compound, method, remark, result
protolytic elimination of HF from TiF4 + HI to form TiF3I in the gas phase, ωB97M-V//ωB97X-D3(BJ), this method missed its lab check on activation energies, ΔH‡(298 K) relative to separated reactants on the singlet surface 68.3 kJ/mol
gas-phase reaction SiCl3N(CH3)2 → CH3NCH2 + SiHCl3, r2SCAN-D4//PBE0-D3(BJ), the same calculation in ωB97M-V missed its lab check on main-group barriers, activation enthalpy of an individual reaction step at 298 K 300.8 kJ/mol
protolytic elimination of HCl from TaCl5 + HI to form TaCl4I in the gas phase, CCSD(T)//ωB97X-D3(BJ), "the same calculation in ωB97M-V missed its lab check on activation energies; its basis overbinds saddles with such heavy atoms, so the barrier is probably too low", ΔH‡(298 K) relative to separated reactants on the singlet surface 21.0 kJ/mol
gas-phase reaction ZnH(NiPr2) → ZnH2 + iPrN=CMe2, ωB97M-V//PBE0-D3(BJ), not checked against measurements, "single-step barrier height in enthalpy at 298 K 159.4 kJ/mol; ΔG^‡ for one step at 298 K, 1 bar 161 kJ/mol; ΔG^‡ for one step at 500 K, 1 bar 161 kJ/mol; ΔG^‡ for one step at 700 K, 1 bar 160 kJ/mol"
gas-phase abstraction reaction of H atoms with CrO2Cl2 to give CrO2Cl and HCl, PBE0-D3(BJ)//ωB97X-D3(BJ), the same calculation in ωB97M-V missed its lab check on activation energies, "enthalpy of activation at 298 K (doublet pathway, from separated reactants) 6.0 kJ/mol"
the gas-phase reaction PH2(OtBu) → PH + tBuOH, ωB97M-V//PBE0-D3(BJ), not checked against measurements; the products need a change of spin, "single-step barrier height in enthalpy at 298 K 258.6 kJ/mol; ΔG^‡ for one step at 298 K, 1 bar 257 kJ/mol; ΔG^‡ for one step at 500 K, 1 bar 255 kJ/mol; ΔG^‡ for one step at 700 K, 1 bar 253 kJ/mol"
gas-phase reaction Al(CH3)2Br → Al(CH2)Br + CH4, ωB97M-V//PBE0-D3(BJ), this method missed its lab check on main-group barriers, activation enthalpy of an individual reaction step at 298 K 341.5 kJ/mol
gas-phase reaction WO(OtBu)4 → WO(OH)(OtBu)3 + Me2C=CH2, PBE0-D3(BJ)//ωB97M-V, not checked against measurements, single-step barrier height in enthalpy at 298 K 185.2 kJ/mol